m-hafnium(IV) oxide, defect pair of substitutional sulfur on the oxygen site and substitutional titanium on the hafnium site (SO–TiHf), charge -1, spin 1/2, on the O site with 3 Hf at a mean 2.08 Å, about C1 symmetry, nucleus: O with 1 Ti at 2.12 Å and 3 Hf at 2.14 to 2.25 Å, 2.12 Å from the atom with the most spin by HSE06 hybrid DFT → principal ¹⁷O hyperfine value (smallest in size) -2.70 MHz, principal ¹⁷O hyperfine value (middle in size) 3.32 MHz, principal ¹⁷O hyperfine value (largest in size) 4.06 MHz, core-polarization part of the isotropic ¹⁷O hyperfine coupling 0.47 MHz